reaction SiH₃-H + HF₂⁻ in water with NH₄⁺, breaking the Si-H bond, explicit solvation by 3 extra waters, 1 molar etchant in preassociated form, associative channel by ωB97M-V/SMD//B3LYP-D4 (remark: this method missed its lab check) → gas-phase electronic contribution to ΔG‡ at 25 °C 19.9 kJ/mol, implicit solvation contribution to the free energy barrier at 25 °C 10.7 kJ/mol, vibrational zero-point term in the activation Gibbs energy at T = 25 °C 2.1 kJ/mol, ΔH_therm contribution to ΔG‡(25 °C) 0.0 kJ/mol, entropic barrier −TΔS‡ at 25 °C 39.1 kJ/mol
the aqueous cleavage of the Si-N bond of Si(NH2)(OH)2-NHSiH3 (a cluster model of silicon nitride) by H2PO4⁻, 3 further explicit waters, etchant at 1 mol/L, associative path by ωB97M-V/SMD//B3LYP-D4 (remark: this method missed its lab check; probably overstates the barrier, as another protonated group would leave first; ωB97M-V's Si-N barriers are far below those from measured etch rates) → gas-phase electronic contribution to ΔG‡ at 25 °C 60.2 kJ/mol, implicit solvation contribution to the free energy barrier at 25 °C -18.3 kJ/mol, vibrational zero-point term in the activation Gibbs energy at T = 25 °C -3.3 kJ/mol, ΔH_therm contribution to ΔG‡(25 °C) -1.5 kJ/mol, entropic barrier −TΔS‡ at 25 °C 1.9 kJ/mol
cleavage of the Ge–Si bond by aqueous HF₂⁻ in the GeH₂(SiH₃)-SiH₃ cluster model of SiGe, no-adduct direct mechanism, +1 explicit H2O, 1 M etchant by ωB97M-V/SMD//B3LYP-D4 (remark: this method missed its lab check; with so few waters the barrier may be far off; ωB97M-V's barriers for Ge and SiGe are far above those from measured etch rates) → gas-phase electronic contribution to ΔG‡ at 25 °C 55.1 kJ/mol, implicit solvation contribution to the free energy barrier at 25 °C 64.9 kJ/mol, vibrational zero-point term in the activation Gibbs energy at T = 25 °C -8.4 kJ/mol, ΔH_therm contribution to ΔG‡(25 °C) 4.4 kJ/mol, entropic barrier −TΔS‡ at 25 °C 38.3 kJ/mol
reaction SiH₂(SiH₃)-SiH₃ + HF₂⁻ (Si-Si cleavage, aqueous, Si cluster model), with 4 extra explicit water molecules and 1 M etchant, via an associative route by ωB97M-V/SMD//B3LYP-D4 (remark: this method missed its lab check) → gas-phase electronic contribution to ΔG‡ at 25 °C 30.4 kJ/mol, implicit solvation contribution to the free energy barrier at 25 °C 30.5 kJ/mol, vibrational zero-point term in the activation Gibbs energy at T = 25 °C -5.0 kJ/mol, ΔH_therm contribution to ΔG‡(25 °C) 1.7 kJ/mol, entropic barrier −TΔS‡ at 25 °C 47.0 kJ/mol
Si-Ge bond breaking by HF(aq) plus H₃O⁺(aq) in SiGe modeled as a SiH(GeH₃)₂-GeH₃ cluster, 3 additional explicit water molecules, 1 M preassociated etchant, direct pathway without adduct formation by ωB97M-V/SMD//B3LYP-D4 (remark: this method missed its lab check; a lower path may exist; ωB97M-V's barriers for Ge and SiGe are far above those from measured etch rates) → gas-phase electronic contribution to ΔG‡ at 25 °C 167.1 kJ/mol, implicit solvation contribution to the free energy barrier at 25 °C -97.1 kJ/mol, vibrational zero-point term in the activation Gibbs energy at T = 25 °C 7.8 kJ/mol, ΔH_therm contribution to ΔG‡(25 °C) 0.9 kJ/mol, entropic barrier −TΔS‡ at 25 °C 54.6 kJ/mol
splitting of Si(CH₃)(OH)₂–OSiH₃ (a cluster mimicking low-k organosilica) at the Si–O bond by HF₂⁻ under aqueous conditions, with 6 extra explicit water molecules and 1 M etchant, via an associative route by ωB97M-V/SMD//B3LYP-D4 (remark: this method missed its lab check) → gas-phase electronic contribution to ΔG‡ at 25 °C -17.6 kJ/mol, implicit solvation contribution to the free energy barrier at 25 °C 19.9 kJ/mol, vibrational zero-point term in the activation Gibbs energy at T = 25 °C 8.2 kJ/mol, ΔH_therm contribution to ΔG‡(25 °C) -1.4 kJ/mol, entropic barrier −TΔS‡ at 25 °C 56.3 kJ/mol
the aqueous cleavage of the Ge-Ge bond of Ge(GeH3)(OH)2-GeH3 (a cluster model of germanium) by HF, 1 further explicit water, etchant at 1 mol/L, direct path with no adduct by ωB97M-V/SMD//B3LYP-D4 (remark: this method missed its lab check; ωB97M-V's barriers for Ge and SiGe are far above those from measured etch rates) → gas-phase electronic contribution to ΔG‡ at 25 °C 165.0 kJ/mol, implicit solvation contribution to the free energy barrier at 25 °C -40.7 kJ/mol, vibrational zero-point term in the activation Gibbs energy at T = 25 °C 6.6 kJ/mol, ΔH_therm contribution to ΔG‡(25 °C) -1.6 kJ/mol, entropic barrier −TΔS‡ at 25 °C 47.3 kJ/mol
H₃O⁺-mediated Si–Ge bond hydrolysis in SiH₃–GeH₃ (SiGe cluster model) in aqueous solution, direct mechanism with no adduct intermediate, 3 additional explicit waters, etchant concentration 1 mol/L by ωB97M-V/SMD//B3LYP-D4 (remark: this method missed its lab check; probably too high, as the hydronium must stay beside the bond; ωB97M-V's barriers for Ge and SiGe are far above those from measured etch rates) → gas-phase electronic contribution to ΔG‡ at 25 °C 215.8 kJ/mol, implicit solvation contribution to the free energy barrier at 25 °C -107.7 kJ/mol, vibrational zero-point term in the activation Gibbs energy at T = 25 °C -0.8 kJ/mol, ΔH_therm contribution to ΔG‡(25 °C) -3.9 kJ/mol, entropic barrier −TΔS‡ at 25 °C 55.4 kJ/mol